When Ir2P (Fm-3m) is calculated with phonons alone in r²SCAN, at 300 K, the electron MFP at 300 K from r²SCAN is 24.4 nm.